| Crystal | System | Functional | Remark | Result |
|---|---|---|---|---|
| amorphous InGaZnO4 of low density (5.24 g/cm³) | O atom (bonded to 1 In, 1 Ga and 2 Zn; 3.40 Å from the defect) at interstitial H (charge -1; as a hydroxyl; nearest metals Zn at 2.5 Å, In at 2.7 Å, Zn at 2.7 Å, Ga at 3.0 Å and Zn at 3.2 Å) | r2SCAN meta-GGA | such values missed their lab check; a learned potential made the glass; metals trap two of the electrons, and in HSE06 such forms are almost never as stable as charge +1; includes a lasting rearrangement of the glass | C_Q (e²qQ/h) of ¹⁷O 2.10 MHz; EFG asymmetry parameter η 0.63 |
| amorphous In-Ga-Zn-O (In:Ga:Zn = 1:4:1) | O atom (bonded to 1 In and 2 Ga; 3.38 Å from the defect) at interstitial H (charge -1; as H on metal; nearest metals Ga at 1.6 Å, Ga at 2.2 Å, Ga at 3.2 Å, Ga at 3.3 Å and In at 3.4 Å) | r2SCAN meta-GGA | such values missed their lab check; a learned potential made the glass; usually not the lowest form at this charge; includes a lasting rearrangement of the glass | C_Q (e²qQ/h) of ¹⁷O 5.48 MHz; EFG asymmetry parameter η 0.79 |
| amorphous In-Ga-Zn-O (In:Ga:Zn = 3:1:1) | O atom (bonded to 2 In and 1 Ga; 2.79 Å from the defect) at an O vacancy holding one H (charge +1; as H on metal; the missing O was bonded to 3 In; nearest metals In at 2.0 Å, In at 2.1 Å, In at 2.2 Å, In at 3.2 Å and Ga at 3.6 Å) | r2SCAN meta-GGA | such values missed their lab check; a learned potential made the glass | C_Q (e²qQ/h) of ¹⁷O 3.73 MHz; EFG asymmetry parameter η 0.74 |
| Ga₂O₃ (amorphous) | O atom (bonded to 4 Ga; 3.80 Å from the defect) at interstitial H (charge -1; as a hydroxyl; nearest metals Ga at 2.5 Å, Ga at 2.6 Å, Ga at 2.6 Å, Ga at 2.7 Å and Ga at 3.0 Å) | r2SCAN meta-GGA | such values missed their lab check; a learned potential made the glass; metals trap two of the electrons, and in HSE06 such forms are almost never as stable as charge +1 | C_Q (e²qQ/h) of ¹⁷O -1.51 MHz; EFG asymmetry parameter η 0.80 |
| amorphous In-Ga-Zn oxide (In:Ga:Zn = 5:1:3) | O atom (neighbours Ga at 1.88 Å (which has 5 O), Zn at 1.90 Å (3 O), In at 2.22 Å (6 O), In at 2.51 Å (6 O); 3.14 Å from the defect) at an O vacancy holding one H (charge +1; as H on metal; the missing O was bonded to 1 Ga and 2 Zn; nearest metals Ga at 1.8 Å, Zn at 2.0 Å, Zn at 2.3 Å, Zn at 2.9 Å and Zn at 3.2 Å) | LAK on r2SCAN geometries | such values missed their lab check; a learned potential made the glass | C_Q (e²qQ/h) of ¹⁷O 2.92 MHz; EFG asymmetry parameter η 0.28 |
| amorphous In-Ga-Zn-O (In:Ga:Zn = 2:1:1) | O atom (bonded to 2 In and 1 Zn; 2.81 Å from the defect) at an O vacancy (charge +2; the missing O was bonded to 2 In and 1 Zn; nearest metals In at 2.2 Å, Zn at 2.4 Å, In at 2.4 Å, In at 3.1 Å and Zn at 3.2 Å) | HSE06 on r2SCAN geometries | such values missed their lab check; a learned potential made the glass | C_Q (e²qQ/h) of ¹⁷O 3.21 MHz |
| amorphous In-Ga-Zn-O (In:Ga:Zn = 3:1:2) | O atom (neighbours Ga at 1.85 Å (which has 4 O), In at 2.03 Å (5 O), In at 2.08 Å (5 O); 3.81 Å from the defect) at interstitial H (charge -1; as H on metal; nearest metals Zn at 1.7 Å, In at 1.9 Å, Ga at 2.4 Å, Zn at 3.2 Å and In at 3.3 Å) | HSE06 on r2SCAN geometries | such values missed their lab check; a learned potential made the glass; usually not the lowest form at this charge | C_Q (e²qQ/h) of ¹⁷O 4.38 MHz; EFG asymmetry parameter η 0.42 |